DFT results

formula  space group  method  result
La2RhCu  #11  DFT (r2SCAN)  avg. Bader vol. (La) 23.9 Å^3; avg. Bader vol. (Rh) 27.4 Å^3; avg. Bader vol. (Cu) 22.1 Å^3
BaP15  #2  r²SCAN+rVV10  avg. Bader vol. (Ba) 27.9 Å^3; avg. Bader vol. (P) 21.8 Å^3
C5H6S4  #15  r²SCAN+rVV10  avg. Bader vol. (C) 10.1 Å^3; avg. Bader vol. (H) 6.0 Å^3; avg. Bader vol. (S) 26.2 Å^3
KNO2  P21/c  DFT (r2SCAN)  avg. Bader vol. (K) 20.8 Å^3; avg. Bader vol. (N) 12.9 Å^3; avg. Bader vol. (O) 17.9 Å^3
W3MnB4  Pmm2  DFT (r2SCAN)  avg. Bader vol. (W) 12.8 Å^3; avg. Bader vol. (Mn) 9.1 Å^3; avg. Bader vol. (B) 8.0 Å^3
Ti3NiSi3  #12  DFT (r2SCAN)  avg. Bader vol. (Ti) 10.6 Å^3; avg. Bader vol. (Ni) 14.1 Å^3; avg. Bader vol. (Si) 17.7 Å^3
spinel ZnFe2O4  Fd-3m  r²SCAN+U  avg. Bader vol. (Zn) 10.8 Å^3; avg. Bader vol. (Fe) 7.5 Å^3; avg. Bader vol. (O) 12.4 Å^3
Ba2V2F11  #145  r²SCAN+U  avg. Bader vol. (Ba) 24.9 Å^3; avg. Bader vol. (V) 7.3 Å^3; avg. Bader vol. (F) 15.2 Å^3
SrCaSe2  #194  r²SCAN+rVV10  avg. Bader vol. (Sr) 20.0 Å^3; avg. Bader vol. (Ca) 13.9 Å^3; avg. Bader vol. (Se) 39.1 Å^3
ZrNi12  #139  DFT (r2SCAN)  avg. Bader vol. (Zr) 13.1 Å^3; avg. Bader vol. (Ni) 11.3 Å^3
C26H28N4O10  P-1  r²SCAN+rVV10  avg. Bader vol. (C) 8.1 Å^3; avg. Bader vol. (H) 5.8 Å^3; avg. Bader vol. (O) 17.8 Å^3; avg. Bader vol. (N) 11.5 Å^3
Fr3Rh2H9  P63/mmc  DFT (r2SCAN)  avg. Bader vol. (Fr) 44.0 Å^3; avg. Bader vol. (Rh) 18.8 Å^3; avg. Bader vol. (H) 10.0 Å^3
C10H14CoN8O2  #2  r²SCAN+rVV10  avg. Bader vol. (Co) 8.9 Å^3; avg. Bader vol. (C) 8.0 Å^3; avg. Bader vol. (O) 15.6 Å^3; avg. Bader vol. (N) 16.2 Å^3; avg. Bader vol. (H) 6.1 Å^3
Pb3OSeS  P21/m  r²SCAN+rVV10  avg. Bader vol. (Pb) 25.1 Å^3; avg. Bader vol. (O) 13.8 Å^3; avg. Bader vol. (Se) 33.1 Å^3; avg. Bader vol. (S) 26.6 Å^3
Y6CS2  #12  r²SCAN+rVV10  avg. Bader vol. (Y) 24.7 Å^3; avg. Bader vol. (C) 21.7 Å^3; avg. Bader vol. (S) 27.2 Å^3
RuIrF6  P312  DFT (r2SCAN)  avg. Bader vol. (Ru) 12.1 Å^3; avg. Bader vol. (Ir) 13.5 Å^3; avg. Bader vol. (F) 11.5 Å^3